{"compound": "Ca2AgAuAs2(11-20) surface", "space_group": "No. 187", "system": "4.4 Å thick film", "method": "MS0", "remark": "doubtful: it includes the strain energy of another functional's geometry", "surface energy [J/m2]": 0.87}
{"compound": "Co2NiAl3(11-20) surface", "space_group": "No. 156", "system": "4.0 Å thick film", "method": "DFT-HSE06", "remark": "doubtful: it includes the strain energy of another functional's geometry", "surface energy [J/m2]": 1.51}
{"compound": "Ti4AlSiC2(11-20) surface", "space_group": "No. 187", "system": "4.5 Å thick film", "method": "N12", "remark": "doubtful: it includes the strain energy of another functional's geometry", "surface energy [J/m2]": 2.66}
{"compound": "SrAuAs(11-20) surface", "space_group": "No. 187", "system": "6.6 Å thick film", "method": "MS-B86bl", "remark": "doubtful: it includes the strain energy of another functional's geometry", "surface energy [J/m2]": 0.72}
{"compound": "Mg2AgGaSe4(100) surface", "space_group": "No. 121", "system": "11.9 Å thick film", "method": "DFT-HSE06", "surface energy [J/m2]": 0.68}
{"compound": "MgFe6Ge4(10-11) surface", "space_group": "No. 166", "system": "12.6 Å thick film", "method": "MACE-MPA-0 (machine-learned potential)", "surface energy [J/m2]": 1.47}
{"compound": "HfO2(001) surface", "space_group": "No. 12", "system": "8.1 Å thick film", "method": "TM", "remark": "doubtful: it includes the strain energy of another functional's geometry", "surface energy [J/m2]": 1.56}
{"compound": "Y8ZnAl2(100) surface", "space_group": "No. 12", "system": "8.8 Å thick film", "method": "SevenNet-l3i5 (machine-learned potential)", "surface energy [J/m2]": 0.85}